Calculated properties

crystal	symmetry	system	theory	remark	result
Zn2CaAs2	P-3m1	-	PBEsol on HSE06 bands with spin–orbit coupling	-	electron mobility at 300 K (mean over directions) 224.0 cm²/(V s); electron mobility at 300 K (in the basal plane) 314.0 cm²/(V s); electron mobility at 300 K (along c) 43.91 cm²/(V s); hole mobility at 300 K (mean over directions) 264.2 cm²/(V s); hole mobility at 300 K (in the basal plane) 316.1 cm²/(V s); hole mobility at 300 K (along c) 160.2 cm²/(V s)
SrMgPdGe2	I-4m2	-	r2SCAN meta-GGA	-	density of states within about 0.2 eV of the Fermi level 0.312 states/eV per atom; Drude plasma energy (mean over directions) 4.271 eV; Drude plasma energy (in the basal plane) 4.387 eV; Drude plasma energy (along c) 4.028 eV; resistivity times mean free path, ρλ (mean over directions) 19.94 10⁻¹⁶ Ω m²; resistivity times mean free path, ρλ (in the basal plane) 19.42 10⁻¹⁶ Ω m²
HfMnCoRh	F-43m	-	HSE06 hybrid DFT	-	formation energy -0.7 eV/atom
Pb6CdSe7	I4/mmm	+0.5% biaxial strain in the (110) plane	HSE06 hybrid DFT	-	theoretical band gap 1.0 eV
SrMnAs	P4/nmm	-	PBEsol+DMFT	not the ground state	largest lasting moment of a d shell in the paramagnet 3.039 μB; largest instantaneous moment of a d shell 3.311 μB
InZnTiHf	P4mm	-	rev-vdW-DF2	-	volume 18 Å³/atom
NaBrF2	P63/mmc	-	DD-r2SCANH	-	theoretical band gap 5.7 eV
BeZn4Se2Te3	Cm	at 2 GPa	r2SCAN meta-GGA	without LO-TO splitting	highest zone-center phonon frequency 491 cm-1
Hg4SnSe4Te	R3m	-	r2SCAN+rVV10	doubtful	density of states within about 0.2 eV of the Fermi level 0.238 states/eV per atom
ZrSc4	I4/m	-	DFT (PBEsol)	-	resistivity times mean free path, ρλ (in the basal plane) 14.34 10⁻¹⁶ Ω m²; resistivity times mean free path, ρλ (along c) 15.86 10⁻¹⁶ Ω m²; Poisson's ratio (Hill average) 0.287; longitudinal speed of sound in a polycrystal 5.143 km/s; transverse speed of sound in a polycrystal 2.812 km/s; elastic Debye temperature 327.9 K
RbAsTe2	R3m	-	PET-MAD-S 1.6+D3(BJ) (machine-learned potential)	-	lowest optical phonon at the zone centre (negative if imaginary) 53.89 cm⁻¹
YLaO3	P21/m	-	DFT (PBEsol)	-	lowest optical phonon at the zone centre (negative if imaginary) 95.22 cm⁻¹; mean electronic relative permittivity 3.823; long-wavelength refractive index (mean over directions) 1.955
CuRhYLa	Amm2	-	PET-OMat-S (machine-learned potential)	-	lowest optical phonon at the zone centre (negative if imaginary) 68.64 cm⁻¹
Al6As5Sb	P3m1	-	vdW-DF3-opt2	-	theoretical smallest direct gap 0.727 eV
TaTlBa2O6	Fm-3m	+1.6% [001] uniaxial strain	r2SCANh	-	volume 15 Å³/atom
NbZrCN	P4/mmm	-	PET-OMAD-S (machine-learned potential)	-	volume 11 Å³/atom
In4CdSb4Se	R3m	-	DFT (PBEsol)	-	formation energy -0.2 eV/atom
AgCa2SrN	P4/mmm	-	DFT (PBEsol)	-	elastic constant C33 84.15 GPa; elastic constant C44 23.34 GPa; Drude plasma energy (mean over directions) 3.304 eV; Drude plasma energy (in the basal plane) 3.298 eV; Drude plasma energy (along c) 3.315 eV; resistivity times mean free path, ρλ (mean over directions) 21.31 10⁻¹⁶ Ω m²
IrSnTe4	C2/m	+4.5% uniaxial strain along [001], other dimensions held	DFT-LDA	-	density of states within about 0.2 eV of the Fermi level 0.462 states/eV per atom; energy relative to the unstrained cell 20.15 meV/atom; uniaxial stress, positive in tension 4.964 GPa
NbZr2C2	C2/c	same cell size and shape as Ta2NbC2	r2SCAN meta-GGA	-	mean distance to the nearest neighbour 2.118 Å; mean distance from the Zr site to its 4 nearest neighbours 2.235 Å
Sn2SeS3	R-3m	-	optPBE-vdW	-	formation energy -0.5 eV/atom
Ga2CdZr	P4/mmm	-	PET-OMat-S (machine-learned potential)	-	elastic constant C44 41.87 GPa; Poisson's ratio (Hill average) 0.286; longitudinal speed of sound in a polycrystal 4.411 km/s; transverse speed of sound in a polycrystal 2.413 km/s; elastic Debye temperature 301.7 K
CuIr2Ba	R3m	(0001) biaxial strain, ε = -2.4%	PET-OMat-S (machine-learned potential)	-	energy relative to the unstrained cell 27.92 meV/atom; mean in-plane stress, positive in tension -8.293 GPa
Al4InPtY	P4/mmm	-	AM05	-	density of states within about 0.2 eV of the Fermi level 0.387 states/eV per atom
B5N4P	I-4	-	PET-OMat-S (machine-learned potential)	-	lowest optical phonon at the zone centre (negative if imaginary) 490.7 cm⁻¹; mean lattice thermal conductivity at 300 K 179.7 W/(m K); lattice thermal conductivity across the c axis at 300 K 177.4 W/(m K); lattice thermal conductivity along the c axis at 300 K 184.2 W/(m K); mean lattice thermal conductivity at 300 K with a single isotope of each element 205.0 W/(m K)
Zn4Si3GeN8	P1	at 1.5 GPa	PBE0	-	theoretical smallest direct gap 5.416 eV
In3CuN2S2	P-4m2	-	MACE-MPA-0 (machine-learned potential)	-	lowest optical phonon at the zone centre (negative if imaginary) 53.23 cm⁻¹
In6NP4As	P3m1	pressurized to 1 GPa	r2SCAN50	-	theoretical smallest direct gap 1.982 eV
Ca2SrSb2	P-3m1	-	DFT (PBEsol)	-	theoretical band gap 1.1 eV
Cd2Pb4Se5Te	P-3m1	(0001) biaxial strain, ε = +1.5%	r2SCAN meta-GGA	without LO-TO splitting	highest zone-center phonon frequency 150 cm-1
Al3Ga2InSb6	P3m1	(11-20) biaxial strain, ε = -2%	r2SCAN meta-GGA	-	energy relative to the unstrained cell 8.586 meV/atom; mean in-plane stress, positive in tension -2.315 GPa
AuAlBa2	Amm2	-	MACE-MPA-0 (machine-learned potential)	-	volume 36 Å³/atom